First-principles data

DFT-r2SCAN run on MoSi2 [No. 139], freestanding (101) thin film (t = 1.19 nm), 12 atomic layers, both faces Si-terminated and cut 0.99 Å above the next Mo layer, with 7.4 O atoms/nm² adsorbed in an ordered layer on the top face (remark: not checked against measurements) finished: energy of adsorption per oxygen atom from 1/2 O2, negative when bound, neglecting zero-point vibrations = -3.26 eV
PBEsol on rescaled r²SCAN geometries run on MoP [P-6m2], free-standing 1.13 nm thick (11-20) film, 7 atomic layers, with 5.6 O atoms/nm² adsorbed in an ordered layer on the top face (remark: not checked against measurements) finished: energy of adsorption per oxygen atom from 1/2 O2, negative when bound, neglecting zero-point vibrations = -3.39 eV